Computed values

ZnSiAsP in I212121 by AMSET without the carriers' screening of phonons (r2SCAN's bands fitted to HSE06's, with spin-orbit coupling) -> AMSET-calculated electron mobility μe at 900 K 85 cm²/(V s), maximum n-type power factor at 900 K (AMSET) 46.5 μW/(cm K²), Seebeck coefficient calculated with AMSET at 900 K and an electron concentration of 10¹⁹ cm⁻³ -415 μV K⁻¹, maximum n-type thermoelectric figure of merit at 900 K for an assumed κL 1.81, AMSET electron mobility along the second-best axis at 900 K 80 cm²/(V s), inverse electron lifetime due to polar phonons in the impurity-free crystal at 900 K 41.2 per ps
Mg3V2O8 in R-3m by AMSET without the carriers' screening of phonons (r2SCAN's bands fitted to HSE06's, with spin-orbit coupling) -> AMSET-calculated electron mobility μe at 900 K 0.0 cm²/(V s), maximum n-type power factor at 900 K (AMSET) 1.2 μW/(cm K²), Seebeck coefficient calculated with AMSET at 900 K and an electron concentration of 10¹⁹ cm⁻³ -676 μV K⁻¹, maximum n-type thermoelectric figure of merit at 900 K for an assumed κL 0.11, AMSET electron mobility along the second-best axis at 900 K 0.0 cm²/(V s), inverse electron lifetime due to polar phonons in the impurity-free crystal at 900 K 868.4 per ps
Ag₃NbSe₄ in P4̄3m, temperature: 900, bands: hse06, carriers: electrons, doping: 19 by AMSET without the carriers' screening of phonons (r2SCAN's bands fitted to HSE06's, with spin-orbit coupling) -> AMSET-calculated electron mobility μe at 900 K 6 cm²/(V s), AMSET electron mobility along the second-best axis at 900 K 6 cm²/(V s), POP share of the total electron scattering rate at 900 K (pure crystal) 64 %, inverse electron lifetime due to polar phonons in the impurity-free crystal at 900 K 104.5 per ps, μn from AMSET at 900 K and 10¹⁹ electrons/cm³ 4 cm²/(V s), AMSET n-type conductivity at 900 K for n = 10¹⁹ cm⁻³ 7 S/cm
Se₄Sn₂Zr in C2/m by AMSET without the carriers' screening of phonons (r2SCAN's bands fitted to HSE06's, with spin-orbit coupling) -> AMSET-calculated electron mobility μe at 900 K 5 cm²/(V s), maximum n-type power factor at 900 K (AMSET) 8.9 μW/(cm K²), Seebeck coefficient calculated with AMSET at 900 K and an electron concentration of 10¹⁹ cm⁻³ -482 μV K⁻¹, maximum n-type thermoelectric figure of merit at 900 K for an assumed κL 0.60, AMSET electron mobility along the second-best axis at 900 K 0.0 cm²/(V s), inverse electron lifetime due to polar phonons in the impurity-free crystal at 900 K 502.2 per ps
Ag₃Ge₃P₆Sn₂ in I4̄3m, temperature: 900, bands: hse06, carriers: electrons, doping: 19 by AMSET without the carriers' screening of phonons (r2SCAN's bands fitted to HSE06's, with spin-orbit coupling) -> AMSET-calculated electron mobility μe at 900 K 136 cm²/(V s), AMSET electron mobility along the second-best axis at 900 K 136 cm²/(V s), POP share of the total electron scattering rate at 900 K (pure crystal) 90 %, inverse electron lifetime due to polar phonons in the impurity-free crystal at 900 K 27.7 per ps, μn from AMSET at 900 K and 10¹⁹ electrons/cm³ 117 cm²/(V s), AMSET n-type conductivity at 900 K for n = 10¹⁹ cm⁻³ 347 S/cm
NaMoO2 in P-1, temperature: 900, bands: hse06, carriers: electrons, doping: 19 by AMSET without the carriers' screening of phonons (r2SCAN's bands fitted to HSE06's, with spin-orbit coupling) -> AMSET-calculated electron mobility μe at 900 K 2 cm²/(V s), AMSET electron mobility along the second-best axis at 900 K 1 cm²/(V s), POP share of the total electron scattering rate at 900 K (pure crystal) 94 %, inverse electron lifetime due to polar phonons in the impurity-free crystal at 900 K 347.8 per ps, μn from AMSET at 900 K and 10¹⁹ electrons/cm³ 2 cm²/(V s), AMSET n-type conductivity at 900 K for n = 10¹⁹ cm⁻³ 3 S/cm
vanadium pentoxide in P4/n, temperature: 900, carriers: electrons, doping: 19 by AMSET, without screening, in r2SCAN with spin-orbit coupling -> AMSET-calculated electron mobility μe at 900 K 3 cm²/(V s), Seebeck coefficient calculated with AMSET at 900 K and an electron concentration of 10¹⁹ cm⁻³ -499 μV K⁻¹, maximum n-type power factor at 900 K (AMSET) 5.2 μW/(cm K²)
MoSeTe in P3̄m1, temperature: 900, bands: hse06, carriers: electrons, doping: 19 by AMSET without the carriers' screening of phonons (r2SCAN's bands fitted to HSE06's, with spin-orbit coupling) -> AMSET-calculated electron mobility μe at 900 K 92 cm²/(V s), AMSET electron mobility along the second-best axis at 900 K 102 cm²/(V s), POP share of the total electron scattering rate at 900 K (pure crystal) 82 %, inverse electron lifetime due to polar phonons in the impurity-free crystal at 900 K 18.7 per ps, μn from AMSET at 900 K and 10¹⁹ electrons/cm³ 57 cm²/(V s), AMSET n-type conductivity at 900 K for n = 10¹⁹ cm⁻³ 92 S/cm
ordered Hg₀.₅Zn₀.₅Se in I4̄2d by AMSET without the carriers' screening of phonons (r2SCAN's bands fitted to HSE06's, with spin-orbit coupling) -> AMSET-calculated electron mobility μe at 900 K 135 cm²/(V s), maximum n-type power factor at 900 K (AMSET) 3.9 μW/(cm K²), Seebeck coefficient calculated with AMSET at 900 K and an electron concentration of 10¹⁹ cm⁻³ -151 μV K⁻¹, maximum n-type thermoelectric figure of merit at 900 K for an assumed κL 0.28, AMSET electron mobility along the second-best axis at 900 K 134 cm²/(V s), inverse electron lifetime due to polar phonons in the impurity-free crystal at 900 K 117.9 per ps
Cu₂HgTe₄Ti in P4̄2m, temperature: 900, bands: hse06, carriers: electrons, doping: 19 by AMSET without the carriers' screening of phonons (r2SCAN's bands fitted to HSE06's, with spin-orbit coupling) -> AMSET-calculated electron mobility μe at 900 K 29 cm²/(V s), AMSET electron mobility along the second-best axis at 900 K 38 cm²/(V s), POP share of the total electron scattering rate at 900 K (pure crystal) 92 %, inverse electron lifetime due to polar phonons in the impurity-free crystal at 900 K 90.3 per ps, μn from AMSET at 900 K and 10¹⁹ electrons/cm³ 23 cm²/(V s), AMSET n-type conductivity at 900 K for n = 10¹⁹ cm⁻³ 38 S/cm
α-SnO in P4/nmm, temperature: 900, bands: hse06, carriers: electrons, doping: 19 by AMSET without the carriers' screening of phonons (r2SCAN's bands fitted to HSE06's, with spin-orbit coupling) -> AMSET-calculated electron mobility μe at 900 K 21 cm²/(V s), AMSET electron mobility along the second-best axis at 900 K 24 cm²/(V s), POP share of the total electron scattering rate at 900 K (pure crystal) 96 %, inverse electron lifetime due to polar phonons in the impurity-free crystal at 900 K 248.4 per ps, μn from AMSET at 900 K and 10¹⁹ electrons/cm³ 20 cm²/(V s), AMSET n-type conductivity at 900 K for n = 10¹⁹ cm⁻³ 33 S/cm
GaIrSi in Aea2, temperature: 900, bands: hse06, carriers: electrons, doping: 19 by AMSET without the carriers' screening of phonons (r2SCAN's bands fitted to HSE06's, with spin-orbit coupling) -> AMSET-calculated electron mobility μe at 900 K 6 cm²/(V s), AMSET electron mobility along the second-best axis at 900 K 8 cm²/(V s), POP share of the total electron scattering rate at 900 K (pure crystal) 83 %, inverse electron lifetime due to polar phonons in the impurity-free crystal at 900 K 127.3 per ps, μn from AMSET at 900 K and 10¹⁹ electrons/cm³ 6 cm²/(V s), AMSET n-type conductivity at 900 K for n = 10¹⁹ cm⁻³ 10 S/cm